First-principles data

Pt_3 on OH-covered monoclinic HfO2(-111) (terminal OH: 2.3 nm⁻², bridging OH: 2.3 nm⁻²), lowest in energy among the heaped or upright isomers
functional: r²SCAN+rVV10
min. d(Pt–Pt), intracluster: 2.42 angstrom
nearest-neighbor distance to a surface O atom: 2.12 angstrom
sum of the Bader charges of the cluster atoms: -0.17 e
total Hirshfeld spin moment of the cluster: 0.0 Bohr magnetons
binding energy of the cluster to the surface, relative to the free cluster in the same frozen geometry (positive if bound): 4.82 eV